First-principles data

zircon (ZrSiO₄), V_O-F_O complex, charge-state-specific ground-state geometry
functional: DD-r2SCAN
remark: not checked against measurements
transition level above valence band (+3/+1): 3.96 eV
pressure coefficient of the transition level's height above the valence band (+3/+1): -24 meV/GPa
pressure coefficient of the transition level's depth below the conduction band (+3/+1): 51 meV/GPa